Crystal; Case; Theory; Remark; Result
a-InGaO (In:Ga = 2:1); O atom (bonded to 2 In and 2 Ga at 1.94 to 2.23 Å), defect-free, quenched sample 2; LAK on r²SCAN geometries; "such values missed their lab check; a learned potential made the glass; the sign means little, as η is near 1"; quadrupole coupling C_Q of ¹⁷O 1.03 MHz
Sr and Zr co-doped wurtzite AlN (12.5% and 12.5% of cation sites, respectively); stress-free, one quasi-random Al36Sr6Zr6N48 cell; r²SCAN+rVV10; -; "static permittivity perpendicular to c (at fixed strain) 10.34; static permittivity along c (at fixed strain) 12.26"
bare p(2x2) Si(100) slab with buckled Si–Si dimers; "band of the symmetric C-H stretch of CH3 bonded to N (the higher in wavenumber of 2 such; one mode per cell) at the reacting site after the step Hf(NEtMe)4 → Hf(NEtMe)3* + NEtMe*, 1.2 nm² cell"; PBEsol; the product may have lower forms; mean length of the stretching bonds 1.108 Å
complex of SiHBr3 with AlH2Br formed when SiBr4 and AlH3 exchange ligands in the gas phase; singlet; ωB97X-D3(BJ); -; "entropy at 298 K and 1 bar relative to the separated reactants -120.3 J/(mol K); Br-Al distance (additional bond between the two reactants) 2.66 Å; Br-Al Mayer bond order (additional bond between the two reactants) 0.35; total Hirshfeld charge on the first reactant's atoms 0.04 e"
gas-phase dissociation Rh(CO)(CNMe)⁺ → Rh(CO) + CNMe⁺; CNMe: methyl isocyanide; ωB97M-V//ωB97X-D3(BJ); "not checked against measurements; a ground state's spin is unsure"; dissociation energy at 0 K 6.25 eV
a-Al2O3 (7.2 F/nm²); "surface Al atom (bonded to 4 O; 2.9 Å below the surface's top heavy atom; one of 2 alike)"; r²SCAN ΔSCF on r²SCAN+rVV10 geometries; "its lab check passed, but had no case like this; one small patch, and a learned potential made the glass; the surface is metastable, as it has a lower form; its calibration, in a metal, may not carry over"; core-level Al 2p3/2 binding energy (from the vacuum level, calibrated to one measured line) 80.53 eV
Br + Zr system (two neutral atoms in free space); lowest electronic state found, classical scattering by the repulsive part of the potential, by centre-of-mass energy; scalar-relativistic CCSD(T); "not checked against measurements; less sure, as one determinant describes the pair poorly"; "momentum-transfer cross section (at 100 eV) 4.87 Å²; momentum-transfer cross section (at 300 eV) 2.96 Å²; momentum-transfer cross section (at 1000 eV) 1.54 Å²; momentum-transfer cross section (at 3000 eV) 0.816 Å²"
gas-phase reaction [Zr(SH)4]2 → 2 Zr(SH)4; -; CCSD(T)//PBE0-D3(BJ); not checked against measurements; dissociation enthalpy at 298 K 146.8 kJ/mol
clean In2O3(111) slab with the bixbyite structure; ligand transfer O* + Hhfac → O-H* + hfac*, which hands hfac to a top In atom (originally bonded to 5 O), 1.78 nm² cell; rev-vdW-DF2//r²SCAN+rVV10; not checked against measurements; "adsorption energy before reaction (negative if bound) -0.76 eV; reaction energy (from the separated reactants to the product) -1.70 eV; reaction energy (from the separated reactants to the product, in the surface's lowest form found) -1.76 eV"
monoclinic (P21/c) HfO2 with Sr on 6.25% of the cation sites and compensating vacancies on 3.12% of the O sites; clamped to the polar phase's (001) plane at +2% biaxial strain, in its own lowest orientation, one quasi-random Hf30Sr2O62 cell; r²SCAN+rVV10; -; "volume per cation site 34.99 Å³; mean in-plane stress (positive if tensile) -0.7 GPa"
aqueous cleavage of the Ge-Si bond of Ge(OSiH3)(SiH3)2-SiH3 (a cluster model of SiGe under its native oxide) by water; 3 further explicit waters, in pure water, direct path with no adduct; B3LYP-D4/C-PCM; "this method missed its lab check; ωB97M-V's barriers for Ge and SiGe are far above those from measured etch rates"; Gibbs energy rise at 25 °C (between the two points that set ωB97M-V's barrier) 168.2 kJ/mol
Ta(CH3O)5(ads) on TaSi2(10-12) with Si termination; -; detailed balance with unit sticking on optB88-vdW//rev-vdW-DF2; the same calculation in rev-vdW-DF2 missed its lab check on binding energies; "log10 of the desorption rate constant in s⁻¹ (200 °C) 3.4; log10 of the desorption rate constant in s⁻¹ (300 °C) 6.6; log10 of the desorption rate constant in s⁻¹ (400 °C) 8.7"